DFT results

When Ga2AsSb [P-4m2] (+2.25% biaxial strain in the (001) plane) is calculated with DFT-HSE06, the computed band gap is 0.58 eV. As measured, unstrained GaAs0.5Sb0.5 (alloy, F-43m) has a band gap of 0.81 eV. When trigonal Ba₃O₂Se [#164] (at the lattice parameters of Ba₃O₂S) is calculated with DFT-HSE06, the computed band gap is 2.38 eV. When rhombohedral hexabromodisilane [#148] is calculated with evGW@r²SCAN, the computed band gap is 7.68 eV. When orthorhombic Ta-W-Nb compound TaW₃Nb₂ [#35] is calculated with SOGGA, the computed band gap is 0.00 eV. We ran DFT-PBEsol on In3N2P [P3m1] (+3% uniaxial strain along [11-20], other dimensions held) and found that its computed band gap is 0.00 eV. When orthorhombic gallium aluminum phosphide Ga₂AlP₃ [#36] is calculated with revTPSS, the computed band gap is 1.63 eV. We ran DFT-HSE06 on monoclinic MgV₂S₄O₂ [#8] and found that its computed band gap is 0.73 eV. We ran DSH+SOC on monoclinic rubidium sodium thallium iodide Rb₂NaTlI₄ [#10] and found that its computed band gap is 5.00 eV. We ran DFT-HSE06 on L12 FePd₃ [#221] (P = 7.5 GPa) and found that its computed band gap is 0.00 eV. In experiments on FePd3 (Pm-3m) at ambient pressure, the band gap is 0 eV (a metal, no gap). When trigonal Mo₃S₅Se [#156] is calculated with GW (G0W0@HSE06), the computed band gap is 1.22 eV. We ran WC on cubic Ti-V compound TiV₃ [#225] and found that its computed band gap is 0.00 eV. We ran GW (G0W0@HSE06) on rhombohedral cadmium mercury telluride Cd₃HgTe₄ [#160] (+2.25% uniaxial strain parallel to [1-100]) and found that its computed band gap is 0.98 eV. In experiments on Cd0.75Hg0.25Te (alloy, F-43m), the optical gap is 1.03 eV (film, electrodeposited, annealed at 300 C, optical absorption). When orthorhombic yttrium bismuth oxide Y₃BiO₇ [#63] is calculated with GW (G0W0@HSE06), the computed band gap is 3.65 eV. When tetragonal zirconium copper palladium arsenide Zr₄CuPdAs₆ [#121] is calculated with DFT (LDA), the computed band gap is 0.00 eV. When CsNa2SbSeS3 [Cm] is calculated with DFT-HSE06, the computed band gap is 3.24 eV. We ran HISS on Al3BP4 [Amm2] and found that its computed band gap is 2.02 eV. We ran rVV10 on trigonal Ge₂As₂S₅ [#164] and found that its computed band gap is 0.71 eV. When cubic Ti-Au-In compound TiAuIn [#216] is calculated with DFT-HSE06, the computed band gap is 0.72 eV. We ran r²SCAN0 on FrInO2 [I-42d] and found that its computed band gap is 4.21 eV. When rhombohedral CdB₂SiO₆ [#148] is calculated with DFT-HSE06, the computed band gap is 6.11 eV. When rhombohedral sodium strontium lead chloride Na₂SrPbCl₆ [#146] ([11-20]–[1-100] shear strain: +3.38%) is calculated with DFT-HSE06, the computed band gap is 5.37 eV. When tetragonal magnesium cadmium zinc selenide Mg₃Cd₂ZnSe₆ [#115] is calculated with rev-vdW-DF2, the computed band gap is 1.47 eV. When Ag5Pd [P-62m] is calculated with DFT-r2SCAN, the computed band gap is 0.00 eV. We ran B3LYP on rhombohedral gallium aluminum nitride GaAlN₂ [#160] ((0001)-plane biaxial strain: +2%) and found that its computed band gap is 4.25 eV.